DFT results

formula, case, theory, remark, "γ_surf (mean of both faces, relative to the crystal and free HF and H2O at 0 K) [J/m²]", excess energy over the bulk monoclinic (P21/c) polymorph and free HF and H2O molecules at 0 K [meV per cation], E(products) − E(reactants) per O replaced by 2 F when the clean slab reacts with HF and liberates H2O [eV], absolute vacuum-level difference between the two surfaces [eV]
free-standing (112) slab of tetragonal (P42/nmc) ZrO2 with 8 cation layers, "indexed on a 3.6 × 3.6 × 5.2 Å cell, with 1 × (O replaced by 2 F) on each face per 37 Å² cell", LDA on r2SCAN+rVV10 geometries, not checked against measurements; it may have no barrier to the lower form; only metastable, 0.48, 194.6, -3.030, 0.01